First-principles data

Calculations on monoclinic LiGeSbO5 (space group C2/c, no. 15) with r2SCAN+SOC yield a spin-orbit-induced spin splitting in the valence band of 0.00 meV, a linear-in-k valence-band spin-splitting parameter of 0.00 eV Å, an energy separation of the spin-split conduction bands of 0.00 meV and a spin-splitting strength α in the conduction band of 0.00 eV Å.
With r2SCAN+SOC, we obtain for orthorhombic CsAsH2 (space group Pmmn, no. 59) a spin-orbit-induced spin splitting in the valence band of 0.00 meV, a linear-in-k valence-band spin-splitting parameter of 0.00 eV Å, an energy separation of the spin-split conduction bands of 0.00 meV and a spin-splitting strength α in the conduction band of 0.00 eV Å.
Calculations on LiCe2N3 (space group Immm) with r2SCAN+SOC yield a spin-orbit-induced spin splitting in the valence band of 0.00 meV, a linear-in-k valence-band spin-splitting parameter of 0.00 eV Å, an energy separation of the spin-split conduction bands of 0.00 meV and a spin-splitting strength α in the conduction band of 0.00 eV Å.
Calculations on tetragonal K2Mg2BiSb (space group P4mm, no. 99) with r2SCAN+SOC yield a spin-orbit-induced spin splitting in the valence band of 0.00 meV, an energy separation of the spin-split conduction bands of 0.00 meV and a spin-splitting strength α in the conduction band of 0.14 eV Å.
With r2SCAN+SOC, we obtain for trigonal Bi4SiSe7 (space group P-3m1, no. 164) a spin-orbit-induced spin splitting in the valence band of 0.00 meV, a linear-in-k valence-band spin-splitting parameter of 0.00 eV Å, an energy separation of the spin-split conduction bands of 0.00 meV and a spin-splitting strength α in the conduction band of 0.00 eV Å.
With r2SCAN+SOC, we obtain for triclinic C10H16F6N10O2Si (space group P-1, no. 2) a spin-orbit-induced spin splitting in the valence band of 0.00 meV, a linear-in-k valence-band spin-splitting parameter of 0.00 eV Å, an energy separation of the spin-split conduction bands of 0.00 meV and a spin-splitting strength α in the conduction band of 0.00 eV Å.
With r2SCAN+SOC, we obtain for Na8Sb2S (space group C2/m) a spin-orbit-induced spin splitting in the valence band of 0.00 meV, a linear-in-k valence-band spin-splitting parameter of 0.00 eV Å, an energy separation of the spin-split conduction bands of 0.00 meV and a spin-splitting strength α in the conduction band of 0.00 eV Å.
With r2SCAN+SOC, we obtain for rhombohedral LiH3F4 (space group R-3c, no. 167) a spin-orbit-induced spin splitting in the valence band of 0.00 meV, a linear-in-k valence-band spin-splitting parameter of 0.00 eV Å, an energy separation of the spin-split conduction bands of 0.00 meV and a spin-splitting strength α in the conduction band of 0.00 eV Å.
With r2SCAN+SOC, we obtain for tetragonal Cd3SiO5 (space group P4/nmm, no. 129) a spin-orbit-induced spin splitting in the valence band of 0.00 meV, a linear-in-k valence-band spin-splitting parameter of 0.00 eV Å, an energy separation of the spin-split conduction bands of 0.00 meV and a spin-splitting strength α in the conduction band of 0.00 eV Å.
Calculations on monoclinic KNa5Br6 (space group C2/m, no. 12) with r2SCAN+SOC yield a spin-orbit-induced spin splitting in the valence band of 0.00 meV, a linear-in-k valence-band spin-splitting parameter of 0.00 eV Å, an energy separation of the spin-split conduction bands of 0.00 meV and a spin-splitting strength α in the conduction band of 0.00 eV Å.
With r2SCAN+SOC, we obtain for cubic Cs4PbSn3Cl12 (space group Im-3m, no. 229) a spin-orbit-induced spin splitting in the valence band of 0.00 meV, a linear-in-k valence-band spin-splitting parameter of 0.00 eV Å, an energy separation of the spin-split conduction bands of 0.00 meV and a spin-splitting strength α in the conduction band of 0.00 eV Å.
With r2SCAN+SOC, we obtain for orthorhombic K2AsP2 (space group Fmmm, no. 69) a spin-orbit-induced spin splitting in the valence band of 0.00 meV, a linear-in-k valence-band spin-splitting parameter of 0.00 eV Å, an energy separation of the spin-split conduction bands of 0.00 meV and a spin-splitting strength α in the conduction band of 0.00 eV Å.